DFT results

r²SCAN predicts that tetragonal intermetallic TiNbMoGa (P4mm) has a plasma frequency of 2.94 eV, a rms Fermi velocity of 3.70 ×10⁵ m/s, a resistivity times mean free path of 23.4 ×10⁻¹⁶ Ω m², a lowest plasma frequency of 2.93 eV, a highest plasma frequency of 2.94 eV and a resistivity times mean free path along best axis of 20.8 ×10⁻¹⁶ Ω m².
r²SCAN predicts that hexagonal intermetallic YNiCu (P-6m2) has a plasma frequency of 4.67 eV, a rms Fermi velocity of 4.59 ×10⁵ m/s, a resistivity times mean free path of 11.2 ×10⁻¹⁶ Ω m², a lowest plasma frequency of 4.05 eV, a highest plasma frequency of 4.95 eV and a resistivity times mean free path along best axis of 10.2 ×10⁻¹⁶ Ω m².
r2SCAN+rVV10 gives rhombohedral barium yttrium telluride BaYTe2 (R3m) a plasma frequency of 3.05 eV, a rms Fermi velocity of 4.34 ×10⁵ m/s, a resistivity times mean free path of 24.5 ×10⁻¹⁶ Ω m², a lowest plasma frequency of 2.21 eV, a highest plasma frequency of 3.39 eV and a resistivity times mean free path along best axis of 20.4 ×10⁻¹⁶ Ω m².
r²SCAN gives hexagonal intermetallic MgIn4Sn (P-6m2) a plasma frequency of 8.51 eV, a rms Fermi velocity of 12.3 ×10⁵ m/s, a resistivity times mean free path of 8.86 ×10⁻¹⁶ Ω m², a lowest plasma frequency of 8.47 eV, a highest plasma frequency of 8.58 eV and a resistivity times mean free path along best axis of 8.76 ×10⁻¹⁶ Ω m².
r²SCAN predicts that tetragonal intermetallic MnPdAu2 (I-4m2) has a plasma frequency of 6.32 eV, a rms Fermi velocity of 9.49 ×10⁵ m/s, a resistivity times mean free path of 12.3 ×10⁻¹⁶ Ω m², a lowest plasma frequency of 5.64 eV, a highest plasma frequency of 7.49 eV and a resistivity times mean free path along best axis of 8.44 ×10⁻¹⁶ Ω m².
r²SCAN gives tetragonal calcium germanide CaGe3 (I4/mmm) a plasma frequency of 4.77 eV, a rms Fermi velocity of 7.19 ×10⁵ m/s, a resistivity times mean free path of 16.8 ×10⁻¹⁶ Ω m², a lowest plasma frequency of 3.52 eV, a highest plasma frequency of 5.29 eV and a resistivity times mean free path along best axis of 14.1 ×10⁻¹⁶ Ω m².
r²SCAN gives monoclinic intermetallic IrGa (C2/m) a plasma frequency of 4.81 eV, a rms Fermi velocity of 4.20 ×10⁵ m/s, a resistivity times mean free path of 10.5 ×10⁻¹⁶ Ω m², a lowest plasma frequency of 3.76 eV, a highest plasma frequency of 5.51 eV and a resistivity times mean free path along best axis of 8.88 ×10⁻¹⁶ Ω m².
r²SCAN gives monoclinic intermetallic Sr6RhAu2 (P21/c) a plasma frequency of 1.82 eV, a rms Fermi velocity of 2.93 ×10⁵ m/s, a resistivity times mean free path of 48.1 ×10⁻¹⁶ Ω m², a lowest plasma frequency of 1.45 eV, a highest plasma frequency of 1.99 eV and a resistivity times mean free path along best axis of 40.2 ×10⁻¹⁶ Ω m².